Computed values

| compound | space group | functional | computed min. direct gap [eV] |
|---|---|---|---|
| BaAs₂O₆ | C2/c | PBEsol | 2.888 |